First-principles data

With HSE06 hybrid DFT, we obtain for Zn11K8GeS16 (No. 5) a calculated band gap with spin-orbit coupling of 2.93 eV. Calculations on Ga6In7BiAg14O28 (No. 147) with r2SCANh yield a calculated band gap with spin-orbit coupling of 1.65 eV, a density of 7.37 g/cm³ and an energy above competing phases of 53 meV/atom. Calculations on SnAg2Ba8Te5 (No. 139) with HSE06 hybrid DFT yield a calculated band gap with spin-orbit coupling of 0.09 eV. Calculations on WRuSn6Bi4Y4O28 (No. 1) with r2SCANh yield a calculated band gap with spin-orbit coupling of 1.45 eV, a density of 7.58 g/cm³ and an energy above competing phases of 49 meV/atom. Calculations on ReTa6La4Rb4SbO28 (No. 1) with r2SCANh yield a calculated band gap with spin-orbit coupling of 1.64 eV, a density of 6.80 g/cm³ and an energy above competing phases of 44 meV/atom. With HSE06 hybrid DFT, we obtain for Al25Y2N27 (No. 44) a calculated band gap with spin-orbit coupling of 3.86 eV.